Computed values

Formula, Space group, Method, Remark, Electronic thermal conductivity κe in the paramagnetic state at 600 K from DMFT [W/(m K)]
MgCoZn, Imma, r²SCAN+DMFT at 600 K with a fixed double counting, with mostly assumed scattering, 28.4